## amorphous InGaZnO₄, O atom (bonded to 2 Ga and 2 Zn; 3.23 Å from the defect) at interstitial H (charge -1; as a hydroxyl; nearest metals Zn at 2.4 Å, In at 2.6 Å, In at 2.6 Å, Zn at 2.8 Å and In at 3.2 Å)
LAK on r2SCAN geometries results
remark: such values missed their lab check; a learned potential made the glass; it may ionize in a larger cell; metals trap two of the electrons, and in HSE06 such forms are almost never as stable as charge +1; includes a lasting rearrangement of the glass
¹⁷O C_Q: -2.97 MHz